{"formula": "a-InGaZnO4 obtained at a quenching rate of 270 K ps⁻¹", "case": "O atom (bonded to 4 Zn; to 1 In and 3 Zn without the defect; 2.07 Å from the defect) at an O vacancy (charge +2; the missing O was bonded to 1 In and 2 Zn; nearest metals Zn at 1.9 Å, Zn at 2.3 Å, In at 2.4 Å, Zn at 3.3 Å and In at 3.3 Å)", "xc": "r2SCAN", "remark": "such values missed their lab check; a learned potential made the glass", "C_Q (e²qQ/h) of ¹⁷O [MHz]": 3.11, "asymmetry parameter of the nuclear quadrupole interaction": 0.29}